Q: What does PBEsol give for ordered Sn$_{0.25}$Si$_{0.25}$Ge$_{0.5}$ (space group P-4m2)?
A: The volume is 24.7 Å³/atom.

Q: What does rigid-ion Morse (force field) give for Ba3ZrTiSnO9 (space group Amm2)?
A: The volume is 13.9 Å³/atom.

Task: estimate the PBEsol result for the neutral La$_{i}$ defect in lanthanum boride (LaB$_{6}$) (space group Pm-3m) (in the boron-rich limit, using a cell of 28 atoms).
Answer: defect formation energy 14.44 eV

Q: What does PBEsol give for a (001) film of CsI (about 8 Å thick, with Rb for the outermost Cs)?
A: The ionization energy is 5.63 eV.